Within rev-vdW-DF2, Zn_Sn point defect in unsupported puckered 2D SnSe (remark: not checked against measurements) is found to have a formation energy when neutral (from hcp Zn and α-Sn) of 0.06 eV.
A surface Al atom (bonded to 3 O, and to Cl of the adsorbate; 0.2 Å below the adsorbate-free surface's top heavy atom) beside reacted SiCl4 (split into Cl2Si (on O) and 2 × Cl (on Al)) on bare amorphous Al2O3 (coverage 0.90 per nm²) was studied in PBEsol ΔSCF on r²SCAN+rVV10 geometries (remark: its lab check passed, but had no case like this; one small patch, and a learned potential made the glass; its calibration, in a metal, may not carry over; other products may be lower), where its Al 2p3/2 binding energy (referenced to the vacuum level of the adsorbate-free surface, calibrated to one measured line) equals 80.39 eV.
Within HSE, arsenic substituting for silicon paired with boron substituting for silicon in α-quartz SiO2 in P3221 (charge +1, spin 1/2, about C1 symmetry, nucleus: O with 1 B at 1.45 Å and 1 Si at 1.65 Å, 2.2 Å from the atom with the most spin) (remark: HSE06, which gave the structure, may spread the hole too far) is found to have a smallest-magnitude principal value of the ¹⁷O hyperfine tensor of 33.1 MHz, a principal component of A(¹⁷O) with the second-largest magnitude of 33.6 MHz, a largest-magnitude principal value of the ¹⁷O hyperfine tensor of -159 MHz and a core contribution to the ¹⁷O Fermi contact term of 53.7 MHz.
Within r²SCAN-D4//ωB97X-D3(BJ), dissociative electron attachment to gas-phase SnH2(NH2) producing SnH2⁻ and NH2 (remark: not checked against measurements) is found to have a thermodynamic threshold energy at 0 K of 0.80 eV.
Within optB88-vdW//rev-vdW-DF2, cyclo[C(CH2CH2)CHCHCHCH] adsorbed on Ru(10-11) (remark: the same calculation in rev-vdW-DF2 missed its lab check) is found to have a formation energy relative to CH4(g) and H2(g) of 4.82 eV.
An H atom (neighbours In at 1.85 Å (which has 4 O); nearest O at 2.55 and 2.62 Å) with the most spin in its sphere at interstitial H (charge 0; as H on metal; nearest metals In at 1.8 Å, Ga at 3.0 Å, Ga at 3.6 Å, Zn at 3.6 Å and Zn at 4.3 Å) in InGaZnO4 in a low-density amorphous state at 4.75 g/cm³ was studied in LAK on r²SCAN geometries (remark: a learned potential made the glass; the structure isn't a minimum in HSE06; this form is never the stable one in HSE06), where its ¹H a_iso equals 862 MHz, its A_min(¹H) (hyperfine principal value of smallest magnitude) equals 861 MHz, its principal value of A(¹H) with the second-largest magnitude equals 863 MHz and its principal hyperfine parameter Aii of ¹H (largest in magnitude) equals 863 MHz.
Au_W point defect in suspended monolayer 2H-WS2 was studied in r²SCAN+rVV10 + spin-orbit coupling (remark: such values missed their lab check), where its E(+1/0) - E_VBM equals 0.16 eV, its E_CBM - E(+1/0) equals 1.55 eV, its vacuum-referenced (+1/0) charge transition level equals -5.56 eV, its E(0/-1) - E_VBM equals 1.13 eV, its E_CBM - E(0/-1) equals 0.58 eV and its vacuum-referenced (0/-1) charge transition level equals -4.59 eV.
Within HSE06 on r²SCAN geometries, a Ga atom (bonded to 4 O; 3.82 Å from the defect) at interstitial H (charge -1; as a hydroxyl; nearest metals Zn at 2.3 Å, In at 2.5 Å, Ga at 2.6 Å, In at 2.8 Å and In at 3.4 Å) in amorphous In-Ga-Zn-O (In:Ga:Zn = 3:2:1) (remark: such values missed their lab check; a learned potential made the glass; it may ionize in a larger cell; metals trap two of the electrons, and in HSE06 such forms are almost never as stable as charge +1) is found to have a C_Q(⁷¹Ga) of 30.1 MHz.
gaseous SnMe3(OSiMe3) was studied in PBE0-D3(BJ), where its dipole moment μ equals 2.00 D, its E(HOMO) equals -7.35 eV, its calculated energy difference between the LUMO and the HOMO equals 6.87 eV, its zero-point vibrational correction equals 585.3 kJ mol⁻¹, its S°(298 K) equals 562 J/(mol K) and its harmonic frequency of the strongest IR band equals 984 cm⁻¹.
the gas-phase ion-pair formation e⁻ + SbHF2 → SbHF⁺ + F⁻ + e⁻ was studied in CCSD(T)//ωB97X-D3(BJ) (remark: not checked against measurements), where its thermodynamic threshold energy at 0 K equals 9.98 eV.
Within B2GP-PLYP-D3(BJ)//ωB97X-D3(BJ), dissociative ionization of gas-phase CrBr2 by electron impact to give CrBr⁺ + Br + 2e⁻ (remark: not checked against measurements) is found to have a thermodynamic threshold energy at 0 K of 11.34 eV.
Within HSE06 on r²SCAN+rVV10 geometries, polar orthorhombic (Pca21) ZrO2 with Y on 6.25% of the cation sites and compensating vacancies on 1.56% of the O sites (clamped to the polar phase's (111) plane at -3% biaxial strain, in its own lowest orientation, one quasi-random Zr30Y2O63 cell) (remark: not checked against measurements) is found to have a calculated VBM–CBM gap (counting any defect levels) of 4.8 eV.
the gas-phase dissociation ScCl2(OEt) → ScCl2 + OEt was studied in CCSD(T)//ωB97X-D3(BJ) (remark: not checked against measurements; a structure keeps a stray imaginary mode), where its ΔE_diss(0 K) equals 5.53 eV.
Within B3LYP-D4/C-PCM, the first transition state in the aqueous cleavage of the Si-Si bond of SiH(SiH3)F-SiH3 (a cluster model of silicon) by OH⁻ (3 further explicit waters, etchant at 1 mol/L, associative path; at this point: Si-O forms and 2 H transfers) is found to have a distance between the central Si and the leaving Si of 2.346 Å, a magnitude of the imaginary wavenumber of 653 cm⁻¹, a forming Si–O bond distance of 2.500 Å and an attack angle relative to the bond to the leaving group of 79 °.
Within scalar-relativistic Hartree-Fock, an isolated system of one neutral silicon atom and one neutral potassium atom (spin-polarized (unrestricted), lowest state found) (remark: unlike r2SCAN's) is found to have a N↑ − N↓ at 0.7 Å separation of 3 and a N↑ − N↓ at 2 Å separation of 3.
Within rev-vdW-DF2, the reaction AlH2(N(CH3)2)* → AlH(N(CH3)2)* + H* on Al/Co-terminated CoAl(110) (remark: this method puts whole depositions too far uphill) is found to have a reaction energy relative to isolated adsorbed species, without coadsorbate interactions of -0.16 eV.